First-principles data

formula  system  method  remark  result
gas-phase negative ion formation via e⁻ + TeI$_{2}$ → TeI⁻ + I  -  B2GP-PLYP-D3(BJ)//ωB97X-D3(BJ)  not checked against measurements  thermochemical threshold E$_{th}$(0 K) -0.78 eV
chlorine-terminated Si(110) surface  reaction SiH4(g) + Cl* → SiH3* + HCl(g) (exchange with a surface group; the two bonds swap partners) at a surface Si atom, 1.25 nm² surface cell  HSE06-D3(BJ)//r²SCAN+rVV10  not checked against measurements; includes the strain of a crowded layer  E$_{a}$ from the adsorbed state 3.53 eV; ΔE$_{TS}$ with reactants at infinite separation as reference 3.33 eV; reverse reaction barrier relative to the adsorbed product state 2.96 eV; effective energy barrier including the desorption step (largest climb from any state to any later state) 3.53 eV
α-quartz silicon dioxide  Si-site Cu (Cu$_\text{Si}$), charge 0, spin 3/2, about C2 symmetry, nucleus: O with 2 Si at 1.61 to 1.62 Å, 4.23 Å from the atom with the most spin, mean of 2 alike  HSE06  -  ¹⁷O A-tensor eigenvalue of smallest magnitude 1.54 MHz; ¹⁷O A-tensor eigenvalue of intermediate magnitude 1.67 MHz; ¹⁷O A-tensor eigenvalue of largest magnitude -4.49 MHz; core correction A$_{1c}$ to the ¹⁷O Fermi-contact hyperfine coupling 1.67 MHz
a-SiCN:H with 21 at.% H (modeled as Si$_{46}$N$_{32}$C$_{26}$H$_{28}$)  reaction Si-C + H2O → Si-OH + H-C of one molecule with one Si-C bond, scission of one 1.91 Å bond chosen for its low-energy product, with 2 N and 2 C around the attacked silicon and 1 H and 3 Si around the leaving carbon, whose other bonds lie 84°, 114° and 122° from it  r²SCAN on r²SCAN+rVV10 geometries  barely checked against measurements; the glass is a bond-switching model; this glass's gap and easiest reactions may be those of defects; probably about 0.2 eV too low, to judge by coupled cluster on molecules  E(TS) − E(free molecule) − E(empty glass) 1.15 eV; E$_{act}$ with respect to the molecule's most favorable state next to the bond 1.64 eV